First-principles data

With r2SCAN meta-GGA, we obtain for tetragonal Au2Ta [I4/mmm, No. 139] a shear modulus of 27 GPa and a Young's modulus of 78 GPa.
Calculations on cubic cadmium telluride [Pa-3, No. 205] with HSE06+D3 yield a calculated band gap of 0.92 eV. When CdTe (F-43m) is measured, the band gap is 1.56 eV (0 K).
Calculations on trigonal InNaSb [P-3m1, No. 164] with r²SCAN+rVV10 yield an energy of formation of -0.35 eV per atom.
With r²SCAN+rVV10, we obtain for rhombohedral Be4P2S [R-3m, No. 166] an energy of formation of -0.30 eV per atom.
With r²SCAN+rVV10, we obtain for monoclinic ZrZnBi2O6 [Pc, No. 7] a volume of 13.6 Å³ per atom.
With HSE06 hybrid DFT, we obtain for CeSiC2 [I-42d] a calculated least direct gap of 0.61 eV, a density of 6.14 g/cm³ and an energy above competing phases of 517 meV/atom.
Calculations on Mo2C [P-31m] with r2SCAN meta-GGA yield a net moment of 0.00 μB per atom.
Calculations on TiWO5 [P42/mnm] with r²SCAN+rVV10 yield a density of 6.53 g/cm³, an energy above competing phases of 104 meV/atom and a cohesive energy of 6.61 eV/atom.
With r²SCAN+rVV10, we obtain for triclinic Ti2SiS5 [P-1, No. 2] a density of 3.02 g/cm³, an energy above competing phases of 57 meV/atom, a cohesive energy of 5.02 eV/atom and a states at Fermi level of 0.30 per eV per atom.
Calculations on orthorhombic Ni3O4 [Cmmm, No. 65] with r²SCAN+U yield a shear modulus of 89 GPa and a Young's modulus of 226 GPa.
With r2SCAN meta-GGA, we obtain for Hf3TaRh [I4mm] a net moment of 0.00 μB per atom.
Calculations on orthorhombic CaNaSb [Pnma, No. 62] with derived from the RPA on a second structure type (on r²SCAN's orbitals) yield an absolute RPA energy difference from the ZrBeSi-type form of 30 meV per atom.
Calculations on a (100) slab of pyrite-type copper disulfide with r²SCAN+rVV10 yield a work function of 5.32 eV.
Calculations on CoCu [P-3m1] with GGA-PBEsol yield a shear modulus of 82 GPa and a Young's modulus of 217 GPa.
With r2SCAN meta-GGA, we obtain for tetragonal AlV4C4 [I4/m, No. 87] an energy of formation of -0.46 eV per atom.
Calculations on triclinic Sr5BaAs3 [P-1, No. 2] with r2SCAN meta-GGA yield an energy of formation of -1.10 eV per atom.